We ran hybrid DFT (HSE06) on SnHg3S4 (space group P-43m) (+2% biaxial strain in the (001) plane, other dimensions held) (remark: doubtful) and found that its orientationally averaged effective hole mass (harmonic average) is 0.984 m_0.
When C11H20N2Te3 (space group P1) is calculated with optB86b-vdW, the calculated smallest direct gap is 1.269 eV.
We ran PET-MAD-S 1.6 (machine-learned potential) on Sr2Pd3CuBi4 (space group P-4m2) and found that its mean atomic volume is 25.3 A^3/atom.
When chalcopyrite CuBSe2 is calculated with TASK, the calculated bandgap energy is 2.11 eV.
When CaNbO3 (space group Pm-3m) (on the lattice of CaVO3) is calculated with DFT (r2SCAN), the calculated bandgap energy is 0.00 eV.
We ran r2SCAN+rVV10 on Pt8Cu (space group I4/mmm) and found that its electronic density of states near the Fermi level (within about 0.2 eV) is 1.118 states/eV per atom.
We ran hybrid DFT (HSE06) on Ir2Ni (space group P-3m1) (+1.5% biaxial strain in the (11-20) plane) and found that its mean atomic volume is 13.3 A^3/atom.
When C6HBr2N3O6 (space group C2) is calculated with DFT-LDA, the calculated smallest direct gap is 2.508 eV.
We ran r2SCAN+SOC on PdNiGe2 (space group P21/m) (at 6 GPa) and found that its electronic density of states near the Fermi level (within about 0.2 eV) is 0.308 states/eV per atom.
We ran DFT (PBEsol) on LiAg2BiSe4 (space group I-4) and found that its calculated bandgap energy is 0.00 eV.
We ran DFT-LDA on Ge4SeTe3 (space group Pm) and found that its mean atomic volume is 24.9 A^3/atom.
We ran DFT (r2SCAN) on Ti3VAu2 (space group Cm) and found that its mean atomic volume is 16.3 A^3/atom.